First-principles data

At the DD-r2SCAN + one-dimensional multiphonon theory with HSE06 coupling level, interstitial H next to interstitial O in monoclinic HfO2 in P21/c (net spin 1 μB at charge -2 and 0 μB at charge -3, in a metastable form at charge -3) (remark: one charge is never the lowest (negative U); the pair isn't bound at some charges; the carrier changes its orbital on the way; one vibration describes it poorly; the host also self-traps holes; other routes probably dominate; such values missed their lab check badly, and real capture can be far faster) shows a direct multiphonon hole capture cross-section at 300 K, charge state -3 of 7.2e-20 cm².
At the ωB97X-D3(BJ) level, the gas-phase silylation PtCl2(CO)2 + Si2Cl6 → Pt(SiCl3)Cl(CO)2 + SiCl4 shows a Pt-Si bond length in the first product (bond formed by the reaction) of 2.31 Å, a MBO(Pt–Si) for the new bond in the first product of 0.91, a Hirshfeld atomic charge of platinum in product 1 of 0.21 e, a length of the newly formed Si–Cl bond in the second product of 2.02 Å, a Si-Cl Mayer BO (bond formed, product 2) of 1.25 and a partial atomic charge of silicon in the second product (Hirshfeld method) of 0.34 e.
According to r2SCAN+rVV10, Al/P co-substituted Pca2₁ Hf0.5Zr0.5O2 (Al on 3.12% of cation sites, P on 3.12% of cation sites) (stress-free, one quasi-random Hf15Zr15AlPO64 cell) (remark: not checked against measurements) has an a of 5.276 Å, a lattice constant b of 5.038 Å and a c-axis length of 5.055 Å.
At the binary-encounter-Bethe (BEB) theory on G0W0 levels//ωB97X-D3(BJ) level, gaseous AlHF (name: fluorohydridoaluminium) (remark: this method missed its lab check) shows a peak electron-impact TICS of 4.61 Å².
According to r2SCAN meta-GGA, Ti-site Be at the energy barrier top for 1/3[-12-10] shear on (10-10) in titanium in P63/mmc (remark: not checked against measurements; this method probably overstates the magnetism) has a segregation energy at the site closest to the fault plane (negative = bound) of 0.289 eV and a segregation energy at the lowest-energy site near the fault (negative = bound) of -0.251 eV.
According to r2SCAN+rVV10, an individual cobalt atom adsorbed on Ta(110) with 1/4 ML of cobalt embedded in the first atomic layer (remark: not checked against measurements; it's partly embedded in the top layer; functionals disagree on its spin; the slab's magnetism may be an artefact; the added element's arrangement is assumed) has a lowest hopping diffusion barrier of 0.975 eV.
At the harmonic transition-state theory on rev-vdW-DF2 level, the decomposition of adsorbed Si3H8 to adsorbed SiH3SiH2SiH2 and adsorbed H on silicon-terminated tetragonal WSi2(112) with 9.6 extra silicon atoms preadsorbed per square nanometer (1.24 nm² cell) (remark: this method missed its lab check on clean surfaces' barriers) shows a base-10 logarithm of the forward reaction rate constant in s⁻¹ at 200 °C of 8.3, a base-10 logarithm of the forward reaction rate constant in s⁻¹ at 300 °C of 8.9, a base-10 logarithm of the forward reaction rate constant in s⁻¹ at 400 °C of 9.4 and a reactive sticking coefficient at 300 °C (log10) of -1.2.
According to r2SCAN+rVV10, the NbOI2-type monolayer NbOClI oriented with Cl above and I below (relaxed from a polar start) (remark: not checked against measurements) has a shortest Nb–O bond length for 6-coordinate Nb of 1.83 Å, a longest Nb–O bond distance at the 6-coordinate Nb site of 2.05 Å, a shortest Nb–Cl bond length for 6-coordinate Nb of 2.47 Å, a longest Nb–Cl bond distance at the 6-coordinate Nb site of 2.59 Å, a shortest Nb–I bond length for 6-coordinate Nb of 2.75 Å and a longest Nb–I bond distance at the 6-coordinate Nb site of 2.86 Å.